## gas-phase reaction of Sb(N(CH₃)₂)3 with atomic oxygen to form Sb(CH₃NCH₂)(N(CH₃)₂)2 and OH
ωB97X-D3(BJ) results
Hirshfeld charge of Sb in the first product: 0.47 e
newly formed O–H bond distance in product 2: 0.98 Å
O-H Mayer BO (bond formed, product 2): 0.99
Hirshfeld atomic charge of O in the second reaction product: -0.17 e